amorphous InGaZnO_x (In/Ga/Zn molar ratio 3/2/1), 102 O atoms, defect-free, quenched sample 7 / DFT (r2SCAN) (remark: not checked against measurements; a learned potential made the glass) / standard deviation over atoms of the initial-state O 1s shift 0.34 eV / lowest initial-state O 1s binding-energy shift (relative to their mean) -0.92 eV / highest initial-state O 1s binding-energy shift (relative to their mean) 0.69 eV
amorphous gallium-zinc oxide (2:1 Ga:Zn), 96 O atoms, defect-free, quenched sample 7 / DFT (r2SCAN) (remark: not checked against measurements; a learned potential made the glass) / standard deviation over atoms of the initial-state O 1s shift 0.48 eV / lowest initial-state O 1s binding-energy shift (relative to their mean) -1.38 eV / highest initial-state O 1s binding-energy shift (relative to their mean) 1.20 eV